Simulation summary

* diamond cubic silicon [Fd3̄m], Nᵢ-Oᵢ pair, total magnetization (μB): 0 for q = +1, 1 for q = 0: HISS (remark: one charge is never the lowest (negative U); one vibration describes it poorly; other motions may carry the capture; from an extrapolated curve; such barriers missed their lab check, and real ones can be far lower) activation barrier for capture of a hole at charge 0, Marcus model 0.17 eV